First-principles data

Formula	Space group	System	Method	Result	experiment
4H-tin(IV) sulfide	#186	-	HSE06@PBE	calculated Eg (direct) 2.206 eV	SnS2 (CdI2 type, P-3m1): smallest direct gap 2.88 eV (single crystal, forbidden direct transitions, optical absorption)
rhombohedral InGaAsSb	#160	(11-20) surface, film thickness 8.8 Å	LDA	E_vac − E_CBM 4.1 eV	-